Simulation summary

At the r2SCAN+rVV10 level, trigonal KZnScCl6 (P-31c, No. 163) shows a hole effective mass in the ab plane of 4.2 m0.
At the r2SCAN level, LaAgAl6 (P4/mmm) shows a lanthanum electric field gradient (Vzz) of 4.72 ×10²¹ V/m², a quadrupole asymmetry parameter for lanthanum of 0.00, a La quadrupolar coupling constant CQ (absolute value) of 23.5 MHz, a highest pure quadrupole resonance frequency of lanthanum of 5.04 MHz, a silver electric field gradient (Vzz) of 4.65 ×10²¹ V/m² and a quadrupole asymmetry parameter for silver of 0.00.
At the r2SCAN+U level, BiMnO(AsO4) (P-1) shows a Bi 6s orbital occupancy per atom of 1.7, a barycentre of the filled part of the Bi 6s band referenced to the valence band edge Ev of -9.12 eV, a Bi 6p orbital occupancy per atom of 1.4, a barycentre of the filled part of the Bi 6p band referenced to the valence band edge Ev of -4.50 eV, a Mn 3d orbital occupancy per atom of 5.1 and a barycentre of the filled part of the Mn 3d band referenced to the valence band edge Ev of -2.19 eV.
At the r2SCAN level, tetragonal Ca5Cd3 (P4/mmm, No. 123) shows a bare plasma frequency ωpl of 4.74 eV, a root mean square (RMS) electron velocity on the Fermi surface of 5.89 ×10⁵ m/s, an interconnect figure of merit ρλ of 14.4 ×10⁻¹⁶ Ω m², a minimum plasma frequency of 4.65 eV, a largest intraband plasma frequency of 4.79 eV and a ρλ product along the best axis of 14.2 ×10⁻¹⁶ Ω m².